DFT-r2SCAN predicts that the neutral oxygen vacancy (next to 1 In and 1 Ti) in trigonal Ba3InO9Ti2 [P-3m1] (30-atom simulation cell, with respect to the elemental phases) has a defect formation energy of 0.16 eV.